The reaction C4H9S* + H2O → BuSH + OH* at a full inhibitor layer of butanethiol (bound by BuSH → C4H9S* + ½ H2; 6.1 per nm²) on clean tungsten (110) surface (1.48 nm² cell) was studied in RPBE//r2SCAN+rVV10 (remark: r2SCAN+rVV10 missed its lab check on layers' densities and losses), where its apparent barrier (transition state vs. separated reactants) equals 1.41 eV, its ΔE<sub>r</sub> for forming the adsorbed products from the non-interacting reactants equals 1.25 eV, its reaction energy between isolated reactants and isolated products equals -0.16 eV and its byproduct desorption energy, E<sub>des</sub> equals -1.42 eV.
Within transition-state theory on r2SCAN+rVV10, the reaction [C7H8N]* + HfCl4 → Cl* + [C7H8N]HfCl3 at a full inhibitor layer of p-toluidine (bound by toluidine → C7H8N* + ½ H2; 4.0 per nm²), less one molecule per cell, on clean copper (111) surface (1.48 nm² cell, gas at 10 Pa) (remark: not checked against measurements; from a constrained structure, not a true saddle; the products lie above the transition state; the top may be a constrained point on the way into the layer; with estimated vibrations) is found to have an Arrhenius activation energy at 250 °C, relative to the adsorbed state of 0.46 eV, a log10(ν / s⁻¹) of the reaction out of the adsorbed state at 250 °C of 13.1, a log10 of the first-order rate constant for reaction of the adsorbed species, in s⁻¹, at 250 °C of 8.7 and a log10 of the reactive sticking coefficient at 250 °C of -3.6.
Within transition-state theory on rev-vdW-DF2//r2SCAN+rVV10, the reaction [C3H9O3Si]* + Ru(tmm)(CO)3 → [C3H9O3Si]Ru(tmm)(CO)2* + CO (Ru(tmm)(CO)3 = tricarbonyl(trimethylenemethane)ruthenium) at a full inhibitor layer of trimethoxy(propyl)silane (bound by Si(nPr)(OMe)3 → SiC6H15O3* + ½ H2; 1.4 per nm²) on clean cobalt (0001) surface (1.47 nm² cell, gas at 10 Pa) (remark: not checked against measurements; an upper limit; from a constrained structure, not a true saddle; the true top may be higher; with estimated vibrations) is found to have a log10 of the first-order rate constant for reaction of the adsorbed species, in s⁻¹, at 250 °C of -9.7.
Within ωB97M-V//r2SCAN+rVV10, the reaction [C6H6N]* + GaCl3 → Cl* + [C6H6N]GaCl2 at a full inhibitor layer of aniline (bound by aniline + OH* → C6H6N* + H2O; 4.5 per nm²) on amorphous Al<sub>2</sub>O<sub>3</sub> with 7.2 OH/nm² (1.11 nm² cell) (remark: not checked against measurements; one patch of a glass that a learned potential made; the slab has a lower form) is found to have a reaction energy between isolated reactants and isolated products of 0.31 eV.
RuO4 adsorbed on a full inhibitor layer of methanethiol (bound by MeSH → CH3S* + ½ H2; 6.2 per nm²) on bare TiN(100) (1.78 nm² cell, gas at 10 Pa) was studied in transition-state theory on r2SCAN+rVV10 (remark: not checked against measurements; with estimated vibrations), where its log10(equilibrium coverage) of the molecularly adsorbed species at 250 °C, as a fraction of sites and with reactions neglected equals 0.0.
H2 adsorbed on Si(100)-(2×1), with one H on each dimer atom, carrying the product of Mo(PhEt)2 → Mo(PhEt)* + PhEt (with further changes of bonds) (1.18 nm² cell, gas at 10 Pa) was studied in transition-state theory on HSE06-D3(BJ)//r2SCAN+rVV10 (remark: not checked against measurements; the precursor's own reaction is doubtful), where its log10(equilibrium coverage) of the molecularly adsorbed species at 250 °C, as a fraction of sites and with reactions neglected equals -7.9.
Within r2SCAN+rVV10, the reaction Hf(NMe2)4 → Hf(NMe2)3* + NMe2* (Hf(NMe2)4 = tetrakis(dimethylamido)hafnium) on clean iridium (111) surface (1.02 nm² cell) (remark: crowded by its periodic images; the saddle may be that of another motion) is found to have a d<sub>TS</sub>(Hf–N) of the bond cleaved in the reaction of 3.55 Å and a TS imaginary frequency (lower bound) of 215 cm^-1.
Tetrakis(dimethylamido)hafnium adsorbed on a full inhibitor layer of FC6H4NH2 (bound by FC6H4NH2 + OH* → C6H5NF* + H2O; 3.3 per nm²), less one molecule per cell, on amorphous HfO2 with 6.7 OH per nm² (1.19 nm² cell, gas at 10 Pa) was studied in transition-state theory on HSE06-D3(BJ)//r2SCAN+rVV10 (remark: not checked against measurements; one patch of a glass that a learned potential made; with estimated vibrations), where its log10(equilibrium coverage) of the molecularly adsorbed species at 250 °C, as a fraction of sites and with reactions neglected equals -3.5.